First-principles data

When a Ga atom (bonded to 5 O; 2.10 Å from the defect) at an O vacancy (charge +2; the missing O was bonded to 3 In and 1 Ga; nearest metals Ga at 2.1 Å, In at 2.3 Å, In at 2.4 Å, In at 2.5 Å and Zn at 3.1 Å) in InGaZnO4 (amorphous) is calculated with r2SCAN (remark: not checked against measurements; a learned potential made the glass; includes a lasting rearrangement of the glass; without the cell's charged background, about 0.2 eV higher per unit of positive charge; with the core hole its sign may differ), the initial-state ΔBE(Ga 1s) vs. the Ga mean in the defect-free film is 0.23 eV and the initial-state ΔBE(Ga 1s) vs. the same atom without the defect is 0.35 eV.
We ran LDA + Landauer transport on the (31-41) twinning boundary in Ti (hcp) (remark: the same calculation in r2SCAN missed its lab check; may depend on the cell's size; its magnetic state is unsure) and found that its specific resistance is 2.62 fΩ m², its electron reflection coefficient R (mean) is 62.5 % and its area-normalised Landauer conductance, G/A is 0.2384 ×10¹⁵ S/m².
When Mg-substituted InP (F-43m, 3.12% Mg occupancy on the In site, 6.1×10²⁰ cm⁻³) (periodically arranged neutral impurities, cell dimensions from r2SCAN+rVV10 for the undoped crystal, no spin-orbit interaction) is calculated with TASK on r2SCAN geometries (remark: not checked against measurements), the carrier group velocity at the Fermi surface divided by that of the pristine host band, corrected for the array's zone folding is 0.96, the Fermi-surface spectral weight of the unfolded band is 98 %, the magnesium admixture in the band at the Fermi energy is 0.3 % and the pre-doping band weight on the replaced atom at EF is 0.8 %.
When aluminum incorporated on the hafnium sublattice next to fluorine incorporated on the oxygen sublattice in hafnium oxide (space group Pca21, No. 29) (most favourable atomic arrangement for each defect charge) is calculated with HSE06 (remark: not checked against measurements), the lowest diagonal component of the elastic dipole tensor in its principal axes, for charge state -2 and a Fermi level at the valence band edge (positive if it swells the crystal) is -9.7 eV, the P2 (principal elastic dipole components ordered P1 ≤ P2 ≤ P3, positive = expansive), q = -2, EF = E_VBM is -3.8 eV and the largest eigenvalue of the defect force-dipole tensor at charge -2, with the Fermi level at the valence band edge (positive when the defect expands the lattice) is 4.1 eV.
We ran r2SCAN on a Ga atom (bonded to 4 O; 3.25 Å from the defect) (the lower in shift of 2 such) at interstitial H (charge -1; as a hydroxyl; nearest metals Zn at 2.2 Å, In at 2.5 Å, In at 2.7 Å, Ga at 3.3 Å and Ga at 3.3 Å) in amorphous In-Ga-Zn-O (In:Ga:Zn = 3:1:2) (remark: not checked against measurements; a learned potential made the glass; the structure isn't a minimum in HSE06; it may ionize in a larger cell; metals trap two of the electrons, and in HSE06 such forms are almost never as stable as charge +1; includes a lasting rearrangement of the glass; without the cell's charged background, about 0.2 eV higher per unit of positive charge; with the core hole its sign may differ) and found that its initial-state ΔBE(Ga 1s) vs. the Ga mean in the defect-free film is 0.21 eV and its initial-state ΔBE(Ga 1s) vs. the same atom without the defect is 0.11 eV.
When the band of the symmetric C-H stretch of CH3 bonded to N (the lower in wavenumber of 2 such; 2 modes per cell) at the reacting site after the step Hf(NEtMe)4 → Hf(NEtMe)3* + NEtMe* on bare α-quartz SiO2(0001), closed by siloxane bridges (cell covering 1.4 square nanometres) is calculated with r2SCAN+rVV10 (remark: such values missed their lab check in r2SCAN+rVV10; the product may have lower forms), the lowest harmonic normal-mode frequency within the band is 2928 cm^-1 and the upper end of the band's harmonic frequency range is 2947 cm^-1.
We ran ωB97M-V//ωB97X-D3(BJ) on PtF⁺ → F⁺ + Pt (gas phase) (remark: not checked against measurements; includes a large, rough spin-orbit shift; a ground state's spin is unsure) and found that its dissociation energy at 0 K is 11.17 eV.
We ran r2SCAN-D4//ωB97X-D3(BJ) on the gas-phase dissociative electron attachment e⁻ + ZnEt(NCO) → ZnEt + NCO⁻ (remark: not checked against measurements) and found that its thermodynamic energy threshold E_thr at 0 K is 1.05 eV.
When Ga-substituted 4H-SiC (P63mc, 2.78% of Si atoms replaced, dopant density 1.3×10²¹ cm⁻³) (dopants: neutral and periodic, site: hexagonal, neighbors: 4 C, lattice: undoped r2SCAN, site symmetry: 3m, SOC: off) is calculated with HSE06 on r2SCAN geometries (remark: not checked against measurements), the calculated host bandgap before doping is 3.137 eV.
When the removal of one surface atom as MoCl5(g) on Mo(100) slab, initially bare, with Cl surface coverage of 7.6 atoms per square nanometre (simulation cell with a 0.79 nm² cross-section parallel to the surface) is calculated with r2SCAN+rVV10 (remark: not checked against measurements; an upper bound; r2SCAN+rVV10's magnetism here may be an artefact), the energy required for removal at the least strongly held site found, any ligands being taken from the surface is 11.18 eV.
When an ordered monolayer of the carboxylic acid C5H10O2 (R-COOH → RCOO* + ½ H2, R = butyl) on bare (0001)-oriented ruthenium surface (1-molecule cell, 3.97 molecules/nm²) is calculated with rev-vdW-DF2 (remark: this kind of calculation missed its lab check; such changes were mostly too negative), the Φ_coated − Φ_uncoated is -1.64 eV.
When the gas-phase reaction AlMe2(NiPr2) → AlHMe2 + iPrN=CMe2 is calculated with r2SCAN-D4//PBE0-D3(BJ) (remark: not checked against measurements), the enthalpy change of the reaction at 298 K is 154.7 kJ mol⁻¹.
When the gas-phase reaction [GaH2Me]2 → 2 GaH2Me is calculated with a collision-limit estimate on CCSD(T)//PBE0-D3(BJ) (remark: not checked against measurements), the upper bound on log10(k∞/s⁻¹) at 200 °C is 6.0, the upper bound on log10(k∞/s⁻¹) at 300 °C is 8.0 and the upper bound on log10(k∞/s⁻¹) at 400 °C is 9.4.
When gaseous RuBr2 (name: ruthenium dibromide) is calculated with ωB97M-V//ωB97X-D3(BJ), the Ru 4d AO contribution to the excess-electron MO (optimized anion) is 60 %, the Ru 5s AO contribution to the excess-electron MO (optimized anion) is 33 %, the Br 4p AO contribution to the excess-electron MO (optimized anion) is 6 % and the RMS orbital radius of the additional electron in the relaxed negative ion is 1.6 Å.
When hexagonal GaN (P63mc) in which S substitutes for 2.08% of the N (dopant concentration 9.2×10²⁰ cm⁻³) (regularly spaced neutral dopants, constrained to the pristine r2SCAN cell, no SO coupling) is calculated with HSE06 on r2SCAN geometries (remark: not checked against measurements), the Fermi level referenced to the CBM in the charged, jellium-compensated undoped cell with as many conduction electrons is 1.187 eV.
We ran r2SCAN-D4//ωB97X-D3(BJ) on the gas-phase ion-pair formation e⁻ + BHI → BH⁺ + I⁻ + e⁻ (remark: not checked against measurements) and found that its thermodynamic energy threshold E_thr at 0 K is 9.73 eV.
When a Hf atom (bonded to 8 O at 2.07 to 2.54 Å; 1.5 Å into the amorphous HfO2 from the interface) in a stack of all-amorphous HfO2-on-SiO2 stack is calculated with HSE06 (remark: one small model of the interface), the Hf IAO charge (ground state) is 1.62 e.
When a 4-atom copper nucleus on clean TiN(111) (Ti-terminated) (adsorbed without reacting with the surface) is calculated with RPBE (remark: the same calculation in r2SCAN+rVV10 missed its lab check; the program warned about an electronic state; the slab's magnetism may be an artefact), the energy of the heaped or upright form less the flat-lying form is 1.09 eV.
We ran r2SCAN+rVV10 on a top Al atom (originally bonded to 2 O and 2 F) carrying 1 PMe3 on amorphous Al2O3 with 7.2 F per nm² (1.11 nm² cell) (remark: one patch of a glass that a learned potential made; the surface is metastable, as it has a lower form) and found that its atoms-in-molecules (AIM) Bader charge of Al is 2.54 e, its total ligand charge by Bader partitioning is 0.12 e, its Δz(Al), outward positive is -0.38 Å, its bond length from the Al atom to its nearest bonded surface atom is 1.79 Å and its remaining back-bond count of the Al atom to the surface is 4.
When the reaction HCl(g) → HCl(surface, split or whole) on initially bare GaN(10-10), after adsorbing 6.1 HCl per nm² (0.99 nm² cell) is calculated with r2SCAN+rVV10 (remark: not checked against measurements), the average reaction energy from zero to this coverage is -3.02 eV and the average ΔE of reaction over the coverage range from 4.1 per nm² to the present coverage is -2.57 eV.
We ran r2SCAN on an O atom (bonded to 1 In, 1 Ga and 1 Zn; 3.04 Å from the defect) at an O vacancy holding one H (charge +1; as H on metal; the missing O was bonded to 2 In and 2 Zn; nearest metals Zn at 1.8 Å, In at 2.2 Å, Zn at 2.6 Å, In at 3.1 Å and Ga at 3.1 Å) in amorphous In-Ga-Zn-O (In:Ga:Zn = 3:1:1) (remark: such values missed their lab check; a learned potential made the glass) and found that its ¹⁷O quadrupolar coupling constant C_Q is 5.10 MHz and its η (EFG) is 0.37.
When the reaction Zr(N(CH3)2)2* → Zr(CH3NCH2)(N(CH3)2)* + H* on Si-terminated ZrSi2(021) (axes c < a < b) is calculated with r2SCAN+rVV10//rev-vdW-DF2 (remark: the same calculation in rev-vdW-DF2 missed its lab check; the barrier may be too low, as DFT didn't follow the whole path), the forward activation barrier from the adsorbed reactant is 1.06 eV.
When the gas-phase dissociative electron attachment e⁻ + CH2=CHCN → C2H3⁻ + CN (parent molecule: acrylonitrile) is calculated with PBE0-D3(BJ)//ωB97X-D3(BJ) (remark: not checked against measurements), the thermodynamic energy threshold E_thr at 0 K is 5.27 eV.
We ran rev-vdW-DF2//PBE0-D3(BJ) on the gas-phase reaction Ti(CH3CH(CH3)O)4 → Ti(CH3CH(CH3)O)3(CH3) + CH3CHO (remark: not checked against measurements) and found that its molar reaction enthalpy at 298 K is 185.2 kJ mol⁻¹.
We ran LC-ωPBE-D3(BJ)/SMD//B3LYP-D4 on the aqueous oxidation of the Si-Si bond of Si(GeH3)2(OH)-SiH3 (a cluster model of SiGe) by peracetic acid (3 further explicit waters, etchant at 1 mol/L, multistep oxidation) (remark: this method missed its lab check) and found that its ΔGRC relative to isolated reactants (T = 25 °C) is 15.7 kJ mol⁻¹, its ΔG‡(TS1) relative to separated reactants (Si–O formation + 2 H transfers, 25 °C) is 84.0 kJ mol⁻¹, its G_rel of the intermediate (adduct, 25 °C, separated reactants as reference) is 83.4 kJ mol⁻¹, its ΔG‡ of TS2 measured from the separated reactants at 25 °C (Si–O formation with Si–Si and O–O scission) is 109.7 kJ mol⁻¹ and its G_rel of the product complex (25 °C, reference: infinitely separated reactants) is -497.7 kJ mol⁻¹.
We ran RPBE//rev-vdW-DF2 on the reaction Al(CH3CH(CH2)CH3)(iPr-amd)* → Al(CH3CH(CH2)CH3)* + iPr-amd* on Al/Ni-terminated NiAl(110) (iPr-amd: N,N'-diisopropylacetamidinate) (remark: the saddle has no imaginary mode on a rigid slab; DFT didn't follow the whole path) and found that its forward activation barrier from the adsorbed reactant is 0.86 eV.
We ran PBE0-D3(BJ)//ωB97X-D3(BJ) on the gas-phase dissociative electron attachment e⁻ + SbH2(NMe2) → SbH2 + NMe2⁻ (remark: not checked against measurements) and found that its thermodynamic energy threshold E_thr at 0 K is 1.53 eV.
When a tetragonal PbTiO3(001) film (space group P4mm) between two short-circuited SrO-terminated SrRuO3(001) electrodes (21 cation planes thick, ending in TiO2, cubic perovskite SrRuO3 strained to fit the film, abrupt single-domain model, planes counted from the interface that the polarization points away from) is calculated with r2SCAN+rVV10 (remark: not checked against measurements), the mean net Bader charge on the cations of cation layer 1 is 2.31 e, the mean net Bader charge on the cations of cation layer 2 is 1.44 e, the mean net Bader charge on the cations of cation layer 3 is 2.32 e, the mean net Bader charge on the cations of cation layer 4 is 1.44 e, the mean net Bader charge on the cations of cation layer 5 is 2.32 e and the mean net Bader charge on the cations of cation layer 6 is 1.44 e.
We ran PBEsol on HSE06 geometries on magnesium incorporated on the indium sublattice in bixbyite indium oxide (space group Ia-3, No. 206) (charge +1, spin 1, on the In site with 6 O at a mean 2.19 Å, about C1 symmetry, nucleus: O with 1 Mg at 2.06 Å and 2 In at 2.26 to 2.28 Å, 3.08 Å from the atom with the most spin) (remark: a lower, rearranged state exists) and found that its isotropic hyperfine parameter a for ¹⁷O is -13.6 MHz, its electron–nuclear dipolar coupling constant T for ¹⁷O (A∥ = A_iso + 2T) is -37.1 MHz, its CQ(¹⁷O) is -7.62 MHz and its Voronoi atomic spin population ρ is 0.515 electrons.
We ran HSE06 on V_O defect in the interface region of a-SiO2 on a-InGaZnO4 (layer: amorphous SiO2, distance from interface 2: 0.1 Å, bonded atoms: 2 In + 1 Si) (remark: one site in one model; a metastable level; this method missed its lab check) and found that its (+1/0) charge transition level above the VBM of amorphous InGaZnO4 is 1.33 eV, its energy from the +1/0 transition level up to the amorphous InGaZnO4 CBM is 1.30 eV, its (+1/0) charge transition level above the VBM of amorphous SiO2 is 2.48 eV and its energy from the +1/0 transition level up to the amorphous SiO2 CBM is 5.00 eV.
We ran ωB97M-V//ωB97X-D3(BJ) on the gas-phase ion-pair formation e⁻ + GeBrI2 → GeBrI⁺ + I⁻ + e⁻ (remark: not checked against measurements) and found that its thermodynamic energy threshold E_thr at 0 K is 7.21 eV.
We ran ωB97M-V//ωB97X-D3(BJ) on GeF2Br2⁺ → GeF2Br⁺ + Br (gas phase) (remark: not checked against measurements) and found that its dissociation energy at 0 K is 1.22 eV.